First-principles data

- SrCu2Si2 (I4/mmm): DFT-r2SCAN mean interband ε2 from 800 to 2500 nm 14
- AlGaPt₂La (P4/nmm): DFT-r2SCAN formation energy -1.1 eV/atom
- Cr₃Mo₂V₄ (P3̄m1): DFT-r2SCAN formation energy 0.0 eV/atom
- Nb2FeCoIr2Zn2 (P-4m2): DFT-r2SCAN net magnetic moment 0.0 μB/atom
- BiCuPdSe3 (P212121): r2SCAN shifted to the HSE06 gap refractive index at long wavelengths 4.26, electronic permittivity 18.2, refractive index at 589 nm 4.39, birefringence at long wavelengths 0.455, birefringence at 589 nm 0.374, onset of direct absorption at 1 per μm 1.22 eV
- Sr₂NiCmO₆ (Fm3̄m): r2SCAN+U electron density of states mass 1.3 m_e, effective density of conduction states at 300 K 3.9e+19 per cm³, distance to the next conduction band of its spin 1.98 eV, distance to the conduction bottom of the other spin 2.41 eV, hole mass 0.29 m_e, hole density of states mass 0.91 m_e
- ScCu2Ga2 (Immm): DFT-r2SCAN permittivity at 633 nm (ε1) -3.6, permittivity at 633 nm (ε2) 12
- CaNi4GeP2 (P4/mmm): DFT-r2SCAN (remark: metallic, and in good metals electrons carry most of the heat) electronic thermal conductivity by Wiedemann Franz at 300 K 35 W/(m K), bulk over shear modulus 2.32, longitudinal sound speed 5.95 km/s, transverse sound speed 3.11 km/s, mean sound speed 3.48 km/s, Debye temperature 433 K, minimum lattice thermal conductivity 1.2 W/(m K)
- antimony arsenide (P2₁3): r2SCAN+rVV10 electron density of states mass 2.5 m_e, effective density of conduction states at 300 K 1e+20 per cm³, distance to the next conduction band 0.40 eV, hole mass 0.26 m_e, hole density of states mass 1.5 m_e, effective density of valence states at 300 K 4.7e+19 per cm³
- C₆H₁₅NO₂ (P1̄): r2SCAN+rVV10 bulk over shear modulus 2.61, longitudinal sound speed 3.96 km/s, transverse sound speed 2.00 km/s, mean sound speed 2.24 km/s, Debye temperature 333 K, minimum lattice thermal conductivity 1.1 W/(m K)
- YLaS₂ (R3̄m): DFT-r2SCAN mean Bader basin volume (La) 22.9 Å³, mean Bader basin volume (Y) 15.2 Å³, mean Bader basin volume (S) 27.4 Å³
- NaCs₂BP₂ (C2/m): r2SCAN+rVV10 field gradient Vzz (Na) 0.73 ×10²¹ V/m², field gradient's asymmetry (Na) 0.47, quadrupole coupling size (Na) 1.83 MHz, highest NQR line (Na) 0.946 MHz
- In₂FeSc (Cmcm): DFT-r2SCAN magnetisation 0.32 T, spin polarisation at Fermi level -33 %
- Tm₂LaTl₃Se₆ (C2/m): r2SCAN+rVV10 formation energy -1.6 eV/atom
- SnV₈Nb₃ (P3m1): DFT-r2SCAN interband ε2 (0.5 eV) 116, interband ε2 (0.75 eV) 66, interband ε2 (1 eV) 53, interband ε2 (1.25 eV) 46, interband ε2 (1.5 eV) 36, interband ε2 (2 eV) 29
- ZnMn₄Ta (F4̄3m): DFT-r2SCAN sizes of spin moments (with spin-orbit coupling, Mn) 2.39 μB
- TlCuCoCl6 (P1): r2SCAN+U+rVV10 net magnetic moment 0.0 μB/atom
- KLiSrCl4 (P21/m): r2SCAN+rVV10 distance to the next valence band 0.01 eV
- TaTiCAs (P6₃mc): DFT-r2SCAN states at Fermi level with spin-orbit coupling 0.19 per eV per atom
- OsAlCoO₆ (P3̄1c): r2SCAN+U states at the Fermi level 0.057 per eV per atom
- Al₂Au₂AgY (P3̄m1): DFT-r2SCAN plasma frequency 5.67 eV, rms Fermi velocity 7.77 ×10⁵ m/s, resistivity times mean free path 12.5 ×10⁻¹⁶ Ω m², lowest plasma frequency 4.41 eV, highest plasma frequency 6.20 eV, resistivity times mean free path along best axis 11.0 ×10⁻¹⁶ Ω m²
- Pd₂CoFeP₂ (P4̄m2): DFT-r2SCAN elastic constant (C11) 275 GPa, elastic constant (C12) 142 GPa, elastic constant (C13) 135 GPa, elastic constant (C33) 371 GPa, elastic constant (C44) 38.4 GPa, elastic constant (C66) 111 GPa
- Fe₃TiSb₂P₆O₂₄ (P1): r2SCAN+U elastic constant (C44) 17.0 GPa, elastic constant (C55) 9.3 GPa, elastic constant (C66) 45.8 GPa, elastic constant (C14) 0.2 GPa, elastic constant (C15) -2.8 GPa, elastic constant (C16) -0.2 GPa
- RuLaSi (P4/nmm): DFT-r2SCAN mean interband ε2 from 800 to 2500 nm 19